First-principles data

With r2SCAN+U, we obtain for CaMo2O4 in Cm, monoclinic a mean Bader basin volume (Ca) of 11.8 Å³, a mean Bader basin volume (Mo) of 12.7 Å³ and a mean Bader basin volume (O) of 13.0 Å³.